Compound  Space group  Case  measured  Functional  E_form [eV atom⁻¹]
IrO2(NO2)(NO3)  P312, #149  -  -  r2SCAN+rVV10  -0.30
Zr4CoPd4Pb4  P-43m, #215  -  -  r²SCAN  -0.51
VFe2Ir  F-43m  -  -  r²SCAN  -0.24
Bi2ZnZrO6  P21/c  -  -  r2SCAN+rVV10  -2.08
BaV4TlAs4  P4/mmm, #123  -  -  r²SCAN  -0.56
V3Tc3MnRu  R-3m, #166  -  -  r²SCAN  -0.34
MgNi2Bi  R3m, #160  -  -  r2SCAN+rVV10  0.02
La2SnO4  P21/c, #14  -  -  r2SCAN+rVV10  -3.11
Zr2(CN2)N2  Immm, #71  no spin  -  r2SCAN+rVV10  -1.29
GeSiS  C222, #21  -  -  r2SCAN+rVV10  -0.33
FeBSe3  P-1, #2  -  -  r2SCAN+rVV10  -0.23
TaNb2Se5  P21/m, #11  -  -  r2SCAN+rVV10  -1.01
Y2Ge  P-62m  -  -  r²SCAN  -0.79
LaTiAg6  Pm, #6  -  -  r²SCAN  -0.12
CuAlTeSe  Cc  -  -  r²SCAN  -0.57
Sc2Ta3Ir5  Cmcm, #63  -  -  r²SCAN  -0.79
ZnSi2Bi2  P1  -  -  r2SCAN+rVV10  0.08
NiMnS2  P3m1, #156  -  -  r2SCAN+rVV10  -0.68
rock-salt AgF  Fm-3m  -  formation enthalpy = -204.6 kJ/mol (298 K)  r²SCAN  -1.14
InOF  Fddd  -  -  r²SCAN  -2.30
CuIrO4  P21/c  -  -  r²SCAN  -0.72
MnCuZnP2  P21, #4  -  -  r2SCAN+rVV10  -0.27
Pd3Bi  Pm-3m, #221  -  -  r2SCAN+rVV10  -0.23
La7As8  P-1, #2  -  -  r2SCAN+rVV10  -1.69
WCu3As4  Cm, #8  -  -  r2SCAN+rVV10  0.01
ZnSnSiO5  Pnma, #62  -  -  r2SCAN+rVV10  -2.26
Ge3Si  P3m1, #156  -  -  r²SCAN  0.03
CaAlGe3  R-3m, #166  -  -  r²SCAN  -0.37
aluminium phosphate  P-43n, #218  -  AlPO4 (phase not stated): formation enthalpy = -1733.8 kJ/mol (single crystal, 298 K)  r2SCAN+rVV10  -2.85
SrYO2  Pca21, #29  -  -  r²SCAN  -3.09
TaFeAl2  Pmm2, #25  -  -  r²SCAN  -0.27
BaLaSn2N3  Cmcm  -  -  r²SCAN  -0.75